Computed values

When MgZn3Se3Te (space group P3m1) is calculated with r²SCAN, the mean electron mass is 0.15 electron masses. When SrGaAlTe2S2 (space group Pnc2) is calculated with r²SCAN+D3(BJ)-ATM, the mean electron mass is 0.35 electron masses. We ran r²SCAN on Rb2PbSb2 (space group Ibam) and found that its mean electron mass is 1.31 electron masses. When B3PAsSb (space group P3m1) is calculated with N12, the mean electron mass is 0.32 electron masses. When KC2N2Br (space group C2/m) is calculated with WC (remark: doubtful), the mean electron mass is 1.25 electron masses. We ran r²SCAN on ScAuS2 (space group P3m1) and found that its mean electron mass is 0.85 electron masses. When Ga5P4Sb (space group Cm) is calculated with LDA, the mean electron mass is 0.24 electron masses. When AgCuHgSiSe4 (space group I-4) is calculated with r²SCAN+D3(BJ)-ATM (remark: doubtful: the gap is so narrow that the bands may be inverted), the mean electron mass is 0.05 electron masses. We ran LDA on Cu2InBSe4 (space group I-4) and found that its mean electron mass is 0.08 electron masses. When Cd2HgSSe2 (space group Cmc21) is calculated with r²SCAN+D3(BJ), the mean electron mass is 0.07 electron masses. We ran GAM on Pb4Se2TeS (space group Cm) (remark: doubtful) and found that its mean electron mass is 0.22 electron masses. We ran sX-LDA on Al4P3As (space group Pmm2) and found that its mean electron mass is 0.30 electron masses. We ran GGA-PBEsol on RbSr2TlI6 (space group R3) and found that its mean electron mass is 0.90 electron masses. We ran LDA on BiSb3Te4I4 (space group P3m1) and found that its mean electron mass is 0.87 electron masses. When Cs2SnI3Br (space group I4mm) is calculated with GGA-PBEsol, the mean electron mass is 0.15 electron masses. When PbAg2SiSTe3 (space group Cm) is calculated with r²SCAN, the mean electron mass is 0.53 electron masses.